surface decomposition of Mo(PF₃)* to Mo* + PF₃* over Mo(110) / optB88-vdW//rev-vdW-DF2 (remark: the same calculation in rev-vdW-DF2 missed its lab check; no saddle, as the path falls straight to the products; the top lies below the separated reactants or products) / E_a along the proposed path (from the adsorbed reactant): 0.21 eV